Computed values

| compound | case | theory | remark | work function [eV] |
|---|---|---|---|---|
| HfMoTe4 | sheet, on the lattice of TiMoTe4 | DFT (PBE) | doubtful | 5.0 |
| NiO | sheet, +1.2% uniaxial strain in its plane, at right angles to a shortest lattice vector | DFT (PBEsol) | - | 5.0 |
| MoVS4 | sheet, +2% uniaxial strain in its plane, at right angles to a shortest lattice vector | DFT (PBEsol) | - | 6.0 |
| HfTiSe2Te2 | atomically thin sheet, under an in-plane biaxial strain of +2% | DFT (r2SCAN) | - | 5.0 |
| silicon | atomically thin sheet | BLYP | doubtful | 4.2 |
| tin(IV) selenide | atomically thin sheet, at the lattice parameters of WSe2 | DFT (LDA) | - | 4.5 |
| W4Te3S5 | atomically thin sheet, under an in-plane biaxial strain of -0.75% | SCAN | doubtful | 5.1 |
| FeBi2Se4 | atomically thin sheet, under an in-plane biaxial strain of +1.5% | hybrid DFT (HSE06) | doubtful: this k-mesh is coarse for a metal | 5.0 |
| copper(II) oxide | atomically thin sheet | DFT (PBEsol) | - | 5.0 |
| VMoSe3Te | sheet | WC | doubtful | 5.4 |
| VPbPCl | sheet, on the lattice of TaPbPCl | RPBE | doubtful | 3.7 |
| ZrSeTe | atomically thin sheet, in-plane uniaxial ε = +2%, ⊥ shortest lattice translation | DFT (PBEsol) | - | 5.0 |
| molybdenum disulphide | atomically thin sheet, at the lattice parameters of TaS2 | DFT (r2SCAN) | - | 5.4 |
| Fe2STe | atomically thin sheet, in-plane uniaxial ε = +4.8%, ⊥ shortest lattice translation | MS2 | doubtful | 4.5 |
| Mo2ReS3Se3 | atomically thin sheet, under an in-plane biaxial strain of -2% | DFT (PBE) | doubtful | 4.0 |
| TaS2 | sheet, +1.5% biaxial strain in its plane | DFT (PBEsol) | - | 5.1 |
| SnSeTe | sheet | DFT (PBEsol) | doubtful | 5.1 |
| MoReS4 | sheet, +3% biaxial strain in its plane | DFT (LDA) | - | 4.6 |
| MoZrTaS6 | atomically thin sheet, at the lattice parameters of MoZrTaSe6 | WC | - | 5.6 |
| RuFeBr6 | atomically thin sheet | DFT (PBE) | doubtful | 5.8 |
| VCrCl6 | atomically thin sheet | DFT (r2SCAN) | - | 6.2 |
| zirconium ditelluride | atomically thin sheet, under an in-plane biaxial strain of -1.5% | rSCAN | - | 4.9 |
| NbWS4 | atomically thin sheet, under an in-plane biaxial strain of +1.2% | DFT (PBE) | - | 6.0 |
| SnPtTe4 | atomically thin sheet | DFT (PBEsol) | - | 4.7 |
| NbMoSe4 | atomically thin sheet | DFT (r2SCAN) | - | 5.6 |
| MoSSe | atomically thin sheet | PW91 | doubtful | 4.5 |
| MoTe2 | sheet, +1.5% biaxial strain in its plane | revPBE | - | 4.5 |
| CrTe2 | sheet, +0.8% uniaxial strain along a shortest lattice vector | DFT (PBE) | - | 5.0 |
| Ca2FeO3Cl | sheet, +2% biaxial strain in its plane | DFT (PBE) | - | 4.8 |
| Ta2GeO2 | atomically thin sheet | DFT (PBEsol) | - | 5.2 |
| Mn2FeO6 | atomically thin sheet | DFT (PBEsol) | not the ground state | 7.2 |
| VNbS4 | atomically thin sheet, uniaxial strain of -2% parallel to the shortest primitive vector | DFT (LDA) | doubtful | 6.1 |